Calculated properties

At the r²SCAN on r²SCAN+rVV10 geometries level, a Zr atom (bonded to 4 N, and to 2 Ru of the surface) of intact adsorbed Zr(NEtMe)4 on clean (0001) surface of ruthenium (θ = 0.63 nm⁻²) shows a Bader charge of Zr (ground state) of 2.18 e, a Bader charge of Zr (with the core hole, counting its charge) of 1.91 e and an adsorbate's gain of Bader electrons with the core hole (which overstates the charge transfer) of 1.02.
At the r²SCAN on r²SCAN+rVV10 geometries level, a surface Zr atom (bonded to 6 O, and to N of the adsorbate; 1.0 Å below the adsorbate-free surface's top heavy atom; one of 3 alike) beside intact adsorbed ZrCp(NMe2)3 on clean monoclinic ZrO2(-111) slab (θ = 0.75 nm⁻²) shows a Bader charge of Zr (ground state) of 2.63 e, a Bader charge of Zr (with the core hole, counting its charge) of 2.65 e and a range of the initial-state Zr 3d5/2 shifts over the like atoms (highest less lowest) of 0.39 eV.